Formula  Case  Functional  Remark  Slope of the formation energy with tensile biaxial strain in the (001) plane (charge +1, Fermi level at the valence band top) [meV/%]  Slope of the formation energy with tensile strain under uniaxial stress along [100] (charge +1, Fermi level at the valence band top) [meV/%]
m-HfO2  Lu_Hf–Cu_i pair, ground-state configuration in each charge state  DFT-HSE06  the supercell may bias an open shell's anisotropy; not checked against measurements  -216  -99